Simulation summary

| crystal | symmetry | case | theory | remark | result |
|---|---|---|---|---|---|
| SnCdS₂ | P4/mmm | lattice fixed to that of SnGeS₂ | DFT-LDA | - | electronic density of states near the Fermi level (within about 0.2 eV) 0.195 states/eV per atom |
| MnCd | Pm3̄m | - | RPBE | not the ground state | electronic density of states near the Fermi level (within about 0.2 eV) 0.713 states/eV per atom; average band velocity magnitude at E_F 5.001 10⁵ m/s; spin polarisation near the Fermi level -56.60 %; G_Hill 23.94 GPa; VRH-averaged elastic modulus E 63.72 GPa; elastic stiffness constant C11 70.07 GPa |
| CuO | P42/mmc | - | r2SCAN meta-GGA | - | electronic density of states near the Fermi level (within about 0.2 eV) 0.551 states/eV per atom; average band velocity magnitude at E_F 2.974 10⁵ m/s |
| SnSi₂ | P6/mmm | - | r2SCAN meta-GGA | doubtful: it relaxed to a cell whose proportions differ from the given one's by over 8% | electronic density of states near the Fermi level (within about 0.2 eV) 0.516 states/eV per atom; average band velocity magnitude at E_F 10.41 10⁵ m/s; relative energy E_rel (reference: Cm structure) 432.4 meV per atom |
| PbSiSb₂ | R3m | external pressure of 4 GPa | SCAN | doubtful: the k-mesh, or the interpolation on it, may be too coarse | electronic density of states near the Fermi level (within about 0.2 eV) 0.375 states/eV per atom |
| Ta₃Ge₅ | P4/mmm | - | PW91 | - | electronic density of states near the Fermi level (within about 0.2 eV) 0.790 states/eV per atom |
| Zr₂Ti₂CN₃ | R3̄m | +0.75% (0001) biaxial strain | DFT (PBEsol) | - | electronic density of states near the Fermi level (within about 0.2 eV) 0.334 states/eV per atom; total energy per atom referenced to zero strain 1.773 meV per atom; half-trace of the in-plane stress tensor (compression negative) 3.643 GPa |
| BaAl₄ | I4/mmm | +0.75% strain applied along the [001] axis | DFT (PBEsol) | - | electronic density of states near the Fermi level (within about 0.2 eV) 0.271 states/eV per atom; total energy per atom referenced to zero strain 0.345 meV per atom; axial stress under uniaxial loading (tensile positive) 0.682 GPa |
| Si₄Ge₃C | P4̄3m | +3% strain applied along the [111] axis | DFT (PBEsol) | - | electronic density of states near the Fermi level (within about 0.2 eV) 0.078 states/eV per atom; total energy per atom referenced to zero strain 8.991 meV per atom; axial stress under uniaxial loading (tensile positive) 5.290 GPa |
| NaGaSSe | - | freestanding sheet, lattice fixed to that of InGaSSe | DFT-LDA | - | electronic density of states near the Fermi level (within about 0.2 eV) 1.238 states/eV per atom |
| As₂S₂Te | I4₁md | lattice fixed to that of Ga₂S₂Te | DFT (PBEsol) | - | electronic density of states near the Fermi level (within about 0.2 eV) 0.425 states/eV per atom |
| NbSSe | - | sheet, -1.5% biaxial strain in its plane | AM05 | - | electronic density of states near the Fermi level (within about 0.2 eV) 0.893 states/eV per atom; total energy per atom referenced to zero strain 6.280 meV per atom; average in-plane stress (tensile positive) -2.196 N/m |